Calculations on the Mn adatom defect in free-standing monolayer MoS₂ (2H phase) with dielectric-dependent range-separated hybrid r²SCAN (remark: a charge is only barely stable) yield a most stable charge with Fermi level in mid gap of 1 e, a highest stable charge of 2 e and a lowest stable charge of 0.00 e.

With PW6B95-D3(BJ)//ωB97X-D3(BJ), we obtain for the gas-phase conversion of TaBr₅ to Ta(OOH)Br₄ via protonolysis by H₂O₂ with release of HBr (remark: the same calculation in ωB97M-V missed its lab check on transition metals' reaction enthalpies) a reaction enthalpy at 298 K of -18.2 kJ/mol.

With rev-vdW-DF2 with spin-orbit coupling, we obtain for a bilayer of SnSSe (Se-Sn-S from the bottom) on HfSe2 in AbC AcB stacking (sites lettered from the bottom, anions in capitals, strained to a common lattice) (remark: not checked against measurements) a theoretical band gap of 0.18 eV.

With HSE06, we obtain for Sc on La's site in hexagonal La2O3 in P-3m1 (charge -1, spin 1/2, about Cs symmetry, nucleus: O with 4 La at 2.32 to 2.43 Å, 2.34 Å from the atom with the most spin, mean of 2 alike) (remark: the cell is far too small for this state) a principal ¹⁷O hyperfine value (smallest in size) of 1.77 MHz, a principal ¹⁷O hyperfine value (middle in size) of 1.87 MHz, a principal ¹⁷O hyperfine value (largest in size) of -9.32 MHz and a core-polarization part of the isotropic ¹⁷O hyperfine coupling of 2.56 MHz.

Calculations on one N atom on free-standing monolayer 1H-WS₂ with a double S vacancy spanning both faces at minimum separation (where it lands) with rev-vdW-DF2 on r²SCAN+rVV10 geometries yield a net spin moment of 1 μB.

With PBEsol, we obtain for Ga₂S₂Se quintuple layer of α-In₂Se₃ type (Se-Ga-S-Ga-S from the top) (the polar form is the one with its fourfold metal below, in the reversed form with its fourfold metal above, on the polar form's lattice) (remark: not checked against measurements) an energy relative to the polar form of 30.30 meV per 5-atom cell and an electrostatic potential step (vacuum above minus below) of 1.621 V.

With CCSD(T)//ωB97X-D3(BJ), we obtain for the gas-phase dissociative ionization e⁻ + CuCl(C2Me2) → CuCl⁺ + MeC≡CMe + 2 e⁻ (C2Me2: 2-butyne) (remark: not checked against measurements) a thermochemical threshold energy at 0 K of 12.08 eV.

Calculations on a recoiling W atom in WS2 (2H polytype, bonded to 6 S, 150-atom cell at 0 K, at r2SCAN+rVV10's lattice, kicked along [-1 0.73 0.27 -0.02], 55° from pointing at a bonded neighbour, on a line that passes 0.8 Å from the W atom 3.1 Å ahead, one trajectory after a recoil of 51.4 eV) with HSE06 on r²SCAN geometries (remark: not checked against measurements) yield an energy stored in the relaxed damage of 14.53 eV.